First-principles data

According to r2SCAN meta-GGA, Ni2Mn3Cr (No. 38) has a density of states within about 0.2 eV of the Fermi level of 1.243 states/eV per atom.
According to r2SCAN+D3(BJ), Sb4S3 (R-3m) (-0.5% biaxial strain in the (0001) plane) has a strain normal to the (0001) plane of 0.858 %.